harmonic transition-state theory on RPBE//rev-vdW-DF2 gives Al(CH3)3Cl* dissociation to Al(CH3)3* + Cl* at the (0001) surface of ruthenium (remark: the barrier may be far too high, as the path may not begin at the reactant's lowest pose; further bonds break past the saddle) a log10(k_rev/s⁻¹) at 300 °C, per site at unit coverages of 6.6.
harmonic transition-state theory on rev-vdW-DF2 predicts that the reaction Mo(NH3)(CO)3* → Mo(NH3)(CO)2* + CO* on Mo/N-terminated β-Mo2N(001) (remark: this method missed its lab check on barriers; the surface itself rearranges; only an estimate, as no saddle converged) has a log10(k_rev/s⁻¹) at 300 °C, per site at unit coverages of 5.6.
harmonic transition-state theory on r2SCAN+rVV10//rev-vdW-DF2 gives the reaction Si3H8* → SiH3SiHSiH3* + H* on Si-terminated CoSi2(111) precovered with 6.3 CH2CHCH2 per nm² (surface cell area 1.12 nm²) (remark: the same calculation in rev-vdW-DF2 missed its lab check on clean surfaces' barriers; the surface itself rearranges; an adsorbed state may be short-lived; the search may have missed a lower arrangement of the layer; the barrier may be too low, as DFT didn't follow the whole path) a log10(k_rev/s⁻¹) at 300 °C, per site at unit coverages of -0.6.
harmonic transition-state theory on RPBE//rev-vdW-DF2 gives the Al(CH3)3Cl* + TaCl4* → Al(CH3)2Cl* + Ta(CH3)Cl4* step on the (110) surface of Al3Ta with Al termination a log10(k_rev/s⁻¹) at 300 °C, per site at unit coverages of 4.3.